First-principles data

DFT (r2SCAN) predicts that BaSc2ZrO6 [R32] has an E<sub>f</sub> of -3.47 eV atom⁻¹.
MACE-MPA-0 (machine-learned potential) gives orthorhombic Ba<sub>10</sub>InAl<sub>10</sub>Pb [Pmm2] an E<sub>f</sub> of -0.31 eV atom⁻¹.
DFT (PBEsol) gives trigonal Sn<sub>2</sub>SiGe<sub>3</sub> [P3m1] an E<sub>f</sub> of 0.07 eV atom⁻¹.
DFT (PBE) gives tetragonal SnSrNb<sub>2</sub>O<sub>6</sub> [P4/mmm] an E<sub>f</sub> of -2.37 eV atom⁻¹.
WC predicts that orthorhombic ordered Ge<sub>0.75</sub>Si<sub>0.25</sub>O<sub>2</sub> [Imm2] (remark: doubtful: it includes the strain energy of another functional's geometry) has an E<sub>f</sub> of -1.96 eV atom⁻¹.
DFT (PBE) gives tetragonal RhNiAl<sub>2</sub> [P4/mmm] an E<sub>f</sub> of -0.85 eV atom⁻¹.
DFT (PBE) predicts that monoclinic CdPtGe<sub>2</sub>O<sub>4</sub> [Cm] (remark: doubtful: it includes the strain energy of another functional's geometry) has an E<sub>f</sub> of -0.71 eV atom⁻¹.
DFT (LDA) predicts that HfMoTiO6 [P3m1] has an E<sub>f</sub> of -3.03 eV atom⁻¹.
DFT (PBEsol) predicts that tetragonal LiLaIn<sub>6</sub> [P4/mmm] has an E<sub>f</sub> of -0.32 eV atom⁻¹.
PBE+U predicts that monoclinic NaNiMo<sub>2</sub>O<sub>8</sub> [P2/c] has an E<sub>f</sub> of -1.83 eV atom⁻¹.
DFT (r2SCAN) gives tetragonal ordered Ta<sub>0.5</sub>Nb<sub>0.5</sub>C [P4/mmm] (remark: doubtful: it includes the strain energy of another functional's geometry) an E<sub>f</sub> of -0.71 eV atom⁻¹.
DFT (PBEsol) predicts that cubic YPdSn [F-43m] has an E<sub>f</sub> of -0.89 eV atom⁻¹.
DFT (PBE) predicts that orthorhombic Mn<sub>2</sub>Os<sub>5</sub>Si<sub>4</sub> [Pbam] has an E<sub>f</sub> of -0.06 eV atom⁻¹.
SevenNet-0 (machine-learned potential) gives tetragonal In<sub>5</sub>N<sub>2</sub>Sb<sub>3</sub> [I-4m2] (remark: doubtful: it relaxed to a cell whose proportions differ from the given one's by over 8%) an E<sub>f</sub> of 0.19 eV atom⁻¹.
r2SCAN+D3(BJ) predicts that TaW2MoS8 [Pmm2] has an E<sub>f</sub> of -1.06 eV atom⁻¹.
DFT (PBE) gives cubic Mn<sub>3</sub>Ag<sub>2</sub>Ge<sub>3</sub> [Pn-3m] an E<sub>f</sub> of 0.28 eV atom⁻¹.
MACE-MPA-0 (machine-learned potential) predicts that monoclinic HfTaSi<sub>4</sub> [P2/c] has an E<sub>f</sub> of -0.45 eV atom⁻¹.
PET-OMat-S (machine-learned potential) predicts that tetragonal RuCoAl<sub>2</sub> [I4/mmm] has an E<sub>f</sub> of -0.63 eV atom⁻¹.
MACE-MPA-0 (machine-learned potential) predicts that Na4RhO4 [I4/m] has an E<sub>f</sub> of -1.31 eV atom⁻¹.
DFT (PBEsol) gives tetragonal TiVMnCo [P4mm] an E<sub>f</sub> of -0.31 eV atom⁻¹.
PBE+U predicts that trigonal Mo<sub>4</sub>Mn<sub>2</sub>TlO<sub>17</sub> [P-3m1] has an E<sub>f</sub> of -1.78 eV atom⁻¹.
PET-OMat-S (machine-learned potential) predicts that trigonal ordered Ta<sub>0.5</sub>Nb<sub>0.5</sub>N [P3m1] has an E<sub>f</sub> of -0.75 eV atom⁻¹.
MACE-MPA-0+D3(BJ) (machine-learned potential) predicts that rhombohedral ordered Sc<sub>0.8</sub>Ga<sub>0.2</sub>N [R-3m] has an E<sub>f</sub> of -1.74 eV atom⁻¹.
DFT (PBE) predicts that ScPb2AsO6 [Fm-3m] has an E<sub>f</sub> of -1.72 eV atom⁻¹.